Computed values

We ran DFT (r2SCAN) on Co at the Ru(0001)/TiN(111) coincidence interface with N-terminated TiN (most stable solute position, Γ = 1/1.01 atoms/nm², 16:13 interface supercell, twisted by 13.9°, TiN lattice strained 0.3% and 0.3%) (remark: an idealized interface, with no sites tried inside the TiN) and found that its nearest N neighbor distance of the Co solute is 2.18 Å, its nearest Ru neighbor distance of the Co solute is 2.65 Å, its nearest Ti neighbor distance of the Co solute is 2.90 Å, its Bader charge of the cobalt solute is 0.57 e, its magnetic moment of the Co solute (Hirshfeld) is 2.00 μ_B and its site volume of the Co solute from Voronoi tessellation is 12.6 Å^3. When Co at the coincidence interface of Cu(111) with N-terminated WC-type TaN(0001) (most stable site, one solute atom per 0.66 nm², matched at 4:3 surface cells, rotated by 30°, TaN strained by -0.6% and -0.6%) is calculated with DFT (r2SCAN) (remark: an idealized interface, with no sites tried inside the TaN), the nearest N neighbor distance of the Co solute is 2.00 Å, the nearest Cu neighbor distance of the Co solute is 2.53 Å, the Bader charge of the cobalt solute is 0.59 e, the magnetic moment of the Co solute (Hirshfeld) is 1.85 μ_B and the site volume of the Co solute from Voronoi tessellation is 10.7 Å^3.